Mg10Al3In (Cm) | r2SCAN (remark: doubtful: it includes the strain energy of another functional's geometry) | energy of mixing ΔE_mix (reference states: Mg5In2 and Mg5Al2, both in space group C2/m): 0.156 meV atom⁻¹